Calculated properties

Calculations on the reaction Ru(EtCp)(NC4H4) → C11H12NRu* + H* (by C-H scission, on the surface's metal atoms; Ru(EtCp)(NC4H4) = (ethylcyclopentadienyl)(pyrrolyl)ruthenium) at a full inhibitor layer of bis(dimethylamino)dimethylsilane (bound by SiMe2(NMe2)2 → SiC4H12N* + C2H6N*; 1.1 per nm²) on clean (100) surface of TiN (1.78 nm² cell) with optB88-vdW//r²SCAN+rVV10 (remark: not checked against measurements) yield a ΔE$_{rxn}$ (separated reactants → adsorbed products) of 0.42 eV.
With rev-vdW-DF2//r²SCAN+rVV10, we obtain for the reaction Cl* + PH2(tBu) → H* + PH(tBu)Cl (PH2(tBu) = (tert-butyl)phosphine) on Si0.5Ge0.5(100)-(2×1), with one Cl on each dimer atom (1.22 nm² cell) (remark: not checked against measurements; one random arrangement of the alloy) a ΔE$_{rxn}$ (separated reactants → adsorbed products) of 0.00 eV, a reaction energy including product desorption, relative to the separated reactants of 0.40 eV and an E$_{des}$ of the gaseous product of 0.40 eV.
Calculations on the reaction C2H5* + H2 → C2H6 + H* at a full inhibitor layer of iodoethane (bound by EtI → C2H5* + I*; 2.6 per nm²) on Mo (110), bare (1.54 nm² cell) with RPBE//r²SCAN+rVV10 (remark: r2SCAN+rVV10 missed its lab check on layers' densities and losses) yield a ΔE$_{rxn}$ (separated reactants → adsorbed products) of -1.08 eV, a reaction energy including product desorption, relative to the separated reactants of -1.28 eV and an E$_{des}$ of the gaseous product of -0.20 eV.
Calculations on the reaction RuCp2 → Ru(C5H5)* + C5H5* (RuCp2 = bis(cyclopentadienyl)ruthenium) on adsorbate-free amorphous HfO$_2$ (1.19 nm² cell) with optB88-vdW//r²SCAN+rVV10 (remark: not checked against measurements; one patch of a glass that a learned potential made) yield a ΔE$_{rxn}$ (separated reactants → adsorbed products) of -0.78 eV.
Calculations on the reaction C4H9S* → C4H8 + SH* at a full inhibitor layer of butanethiol (bound by BuSH → C4H9S* + ½ H2; 5.6 per nm²) on Cu (110), bare (1.08 nm² cell) with rev-vdW-DF2//r²SCAN+rVV10 (remark: r2SCAN+rVV10 missed its lab check on layers' densities and losses; a surface atom is also pulled from its site; other bonds change too) yield a reaction energy with products adsorbed of 0.99 eV, a ΔE$_{rxn}$ (separated products) of 1.47 eV and an E$_{des}$ of the gaseous product of 0.48 eV.
With optB88-vdW//r²SCAN+rVV10, we obtain for the reaction [C4H9O3P]* + MoCl5 → Cl* + [C4H9O3P]MoCl4* at a full inhibitor layer of butylphosphonic acid (bound by BuPO3H2 → PC4H10O3* + H*; 2.8 per nm²), less one molecule per cell, on wurtzite CoO(0001) with 5.7 bridging OH per nm² (a model of native cobalt oxide) (1.40 nm² cell) (remark: not checked against measurements; an electron may have moved between the precursor and the surface; in the adsorbed product the ligand only bridges to the surface; the reference layer relaxed to a lower form; this method nearly closes the oxide's gap) a ΔE$_{rxn}$ (separated reactants → adsorbed products) of -2.10 eV.
Calculations on the reaction C4H10O3P* + H2O → BuPO3H2 + OH* at a full inhibitor layer of butylphosphonic acid (bound by BuPO3H2 + OH* → PC4H10O3* + H2O; 1.4 per nm²) on amorphous WO3 with 4.1 OH per nm² (a model of tungsten's native oxide) (1.46 nm² cell) with r²SCAN+rVV10 (remark: this method missed its lab check on layers' densities and losses; one patch of a glass that a learned potential made) yield a ΔE$_{rxn}$ (separated reactants → adsorbed products) of -0.07 eV, a reaction energy including product desorption, relative to the separated reactants of 1.24 eV and an E$_{des}$ of the gaseous product of 1.31 eV.
With HSE06-D3(BJ)//r²SCAN+rVV10, we obtain for the reaction N-H* + Cu(hfac)2 → N-Cu(hfac)* + Hhfac (Cu(hfac)2 = bis(hexafluoroacetylacetonato)copper) on amorphous Si$_3$N$_4$ with 4.3 NH$_2$ and 4.3 NH per 100 Å² of surface (2.33 nm² cell) (remark: not checked against measurements; its edge-sharing tetrahedra may be unusually reactive; one patch of a glass that a learned potential made; the slab has a lower form) a ΔE$_{rxn}$ (separated reactants → adsorbed products) of -0.31 eV, a reaction energy including product desorption, relative to the separated reactants of 0.46 eV and an E$_{des}$ of the gaseous product of 0.77 eV.
Calculations on the reaction Ru(Et-chd)* + H2 → Ru(H2)* + Et-chd (with the co-reactant's H-H bond parted) on amorphous Ta2O5 with 4.7 OH per nm², carrying the product of Ru(PhEt)(Et-chd) → RuC8H12* + C8H10* (and then C8H10 leaves to the gas) (1.27 nm² cell) with optB88-vdW//r²SCAN+rVV10 (remark: not checked against measurements; one patch of a glass that a learned potential made; the precursor's own reaction is doubtful; the slab has a lower form) yield a reaction energy including product desorption, relative to the separated reactants of 1.10 eV.
Calculations on the reaction Ru(tmm)(CO)3 → Ru(tmm)(CO)2* + CO (Ru(tmm)(CO)3 = tricarbonyl(trimethylenemethane)ruthenium) at a full inhibitor layer of aniline (bound by aniline + OH* → C6H6N* + H2O; 4.3 per nm²), less one molecule per cell, on amorphous InGaZnO4 with 6.9 OH per nm² (1.16 nm² cell) with rev-vdW-DF2//r²SCAN+rVV10 (remark: not checked against measurements; one patch of a glass that a learned potential made; the slab has a lower form) yield a ΔE$_{rxn}$ (separated reactants → adsorbed products) of 2.31 eV and a reaction energy including product desorption, relative to the separated reactants of 1.58 eV.
Calculations on the reaction GeCl4 → GeCl3* + Cl* (opening one of the surface's Si-Si bonds) on Si(110), with one H on each top Si atom (1.25 nm² cell) with rev-vdW-DF2//r²SCAN+rVV10 (remark: not checked against measurements) yield a ΔE$_{rxn}$ (separated reactants → adsorbed products) of 0.49 eV.
With r²SCAN+rVV10, we obtain for the reaction [C2H5O]* + Ru(tmm)(CO)3 → [C2H5O]Ru(tmm)(CO)2* + CO (Ru(tmm)(CO)3 = tricarbonyl(trimethylenemethane)ruthenium) at a full inhibitor layer of ethanol (bound by EtOH + OH* → C2H5O* + H2O; 4.5 per nm²), less one molecule per cell, on hydroxylated m-ZrO$_2$(-111) with 4.5 × 10¹⁴ bridging OH/cm² (1.33 nm² cell) (remark: not checked against measurements) a ΔE$_{rxn}$ (separated reactants → adsorbed products) of 0.73 eV and a reaction energy including product desorption, relative to the separated reactants of 0.80 eV.
With rev-vdW-DF2//r²SCAN+rVV10, we obtain for the reaction Cl* + RuO4 → RuO4Cl* (bound by one of its O in the place of that Cl) on α-cristobalite SiO2(101) with 4.9 Cl per nm² (1.63 nm² cell) (remark: not checked against measurements) a ΔE$_{rxn}$ (separated reactants → adsorbed products) of 0.31 eV.
With HSE06-D3(BJ)//r²SCAN+rVV10, we obtain for the reaction MoCl5 → MoCl4* + Cl* at a full inhibitor layer of benzoic acid (bound by PhCOOH + OH* → C7H5O2* + H2O; 4.5 per nm²), less one molecule per cell, on amorphous Al2O3 with 7.2 OH per nm² (1.11 nm² cell) (remark: not checked against measurements; a product has no bond to the surface, and might desorb; a surface atom is drawn up, over an unknown barrier; one patch of a glass that a learned potential made; the slab has a lower form) a ΔE$_{rxn}$ (separated reactants → adsorbed products) of -1.20 eV.
Calculations on the reaction SiH3(NSi2H6) → SiH2(NSi2H6)* + H* at a full inhibitor layer of aniline (bound by aniline → C6H6N* + ½ H2; 2.7 per nm²) on W (110), bare (1.48 nm² cell) with rev-vdW-DF2//r²SCAN+rVV10 (remark: not checked against measurements; the inhibitors move aside, over an unknown barrier) yield a ΔE$_{rxn}$ (separated reactants → adsorbed products) of -2.15 eV.
Calculations on the reaction O-H* + Ru(EtCp)2 → O-Ru(EtCp)* + EtCpH (Ru(EtCp)2 = bis(ethylcyclopentadienyl)ruthenium) at a full inhibitor layer of bis(dimethylamino)dimethylsilane (bound by SiMe2(NMe2)2 + H* → SiC4H12N* + C2H7N; 2.0 per nm²) on amorphous MoO$_3$, OH coverage 4.1 nm⁻² (native MoOx model) (1.46 nm² cell) with r²SCAN+rVV10 (remark: not checked against measurements; a structure isn't fully relaxed; one patch of a glass that a learned potential made) yield a reaction energy including product desorption, relative to the separated reactants of 0.95 eV.